crystal & symmetry & functional & result & observed \\
\hline
NbCu$_2$NaS$_4$ & Ama2, No. 40 & r2SCAN+rVV10 & ρ 3.41 g/cc; ΔE vs. competing phases 34 meV/atom; crystal binding energy relative to isolated atoms 4.42 eV atom⁻¹ & - \\
Zn$_4$B$_6$O$_{13}$ & I$\bar{4}$3m, No. 217 & r2SCAN+rVV10 & ρ 4.30 g/cc; ΔE vs. competing phases -50 meV/atom; crystal binding energy relative to isolated atoms 5.90 eV atom⁻¹ & - \\
Li2LaAl4 & R-3m & DFT-PBEsol & ρ 3.16 g/cc; electronic density of states at the Fermi level N(E$_F$) 0.28 per eV per atom & - \\
Ge2P2Se6 & Pc & r2SCAN+rVV10 & ρ 4.44 g/cc; ΔE vs. competing phases 50 meV/atom; crystal binding energy relative to isolated atoms 3.31 eV atom⁻¹ & Ge2P2Se6 (amorphous): density = 3.9 g/cm³ (glass) \\
ZnSrNF & R$\bar{3}$m, No. 166 & DFT (r2SCAN) & ρ 5.33 g/cc; ΔE vs. competing phases 86 meV/atom; crystal binding energy relative to isolated atoms 4.01 eV atom⁻¹ & - \\
CsRbPt & P63/mmc & r2SCAN+rVV10 & ρ 6.72 g/cc; crystal binding energy relative to isolated atoms 2.59 eV atom⁻¹ & - \\
Cu$_3$LiS$_8$ & C2/m, No. 12 & DFT (r2SCAN) & ρ 3.78 g/cc; ΔE vs. competing phases 27 meV/atom; crystal binding energy relative to isolated atoms 3.38 eV atom⁻¹; electronic density of states at the Fermi level N(E$_F$) 0.45 per eV per atom & - \\
Al$_2$Zn$_2$SbN$_5$ & C2, No. 5 & DFT (r2SCAN) & ρ 5.29 g/cc; crystal binding energy relative to isolated atoms 4.27 eV atom⁻¹ & - \\
MgTl$_2$SiSe$_4$ & C2/c, No. 15 & r2SCAN+rVV10 & ρ 5.76 g/cc; ΔE vs. competing phases 38 meV/atom; crystal binding energy relative to isolated atoms 3.51 eV atom⁻¹ & - \\
In$_2$LiKSb$_2$ & P3m1, No. 156 & DFT (r2SCAN) & ρ 4.58 g/cc; ΔE vs. competing phases 6 meV/atom; crystal binding energy relative to isolated atoms 2.53 eV atom⁻¹ & - \\
TaBiSr$_2$O$_6$ & C2/m, No. 12 & DFT (r2SCAN) & ρ 7.43 g/cc; ΔE vs. competing phases 46 meV/atom; crystal binding energy relative to isolated atoms 5.84 eV atom⁻¹ & - \\
PdSrP & P$\bar{6}$m2, No. 187 & DFT (r2SCAN) & ρ 5.65 g/cc; ΔE vs. competing phases -49 meV/atom; crystal binding energy relative to isolated atoms 4.21 eV atom⁻¹; electronic density of states at the Fermi level N(E$_F$) 0.40 per eV per atom & - \\
K2AuC6 & P-3m1 & r2SCAN+rVV10 & ρ 3.77 g/cc; ΔE vs. competing phases 9 meV/atom; crystal binding energy relative to isolated atoms 5.85 eV atom⁻¹; electronic density of states at the Fermi level N(E$_F$) 0.32 per eV per atom & - \\
CdBaLi$_4$ & P$\bar{3}$m1, No. 164 & r2SCAN+rVV10 & ρ 2.70 g/cc; ΔE vs. competing phases 35 meV/atom; crystal binding energy relative to isolated atoms 1.75 eV atom⁻¹; electronic density of states at the Fermi level N(E$_F$) 0.66 per eV per atom & - \\
Bi$_2$OsZr$_6$ & I4/mmm, No. 139 & DFT (r2SCAN) & ρ 9.02 g/cc; ΔE vs. competing phases 185 meV/atom; crystal binding energy relative to isolated atoms 5.46 eV atom⁻¹; electronic density of states at the Fermi level N(E$_F$) 0.73 per eV per atom & - \\
Rb$_3$Nb$_3$O$_{12}$B$_2$ & P31m, No. 157 & DFT (r2SCAN) & ρ 4.56 g/cc; ΔE vs. competing phases -17 meV/atom; crystal binding energy relative to isolated atoms 6.11 eV atom⁻¹ & - \\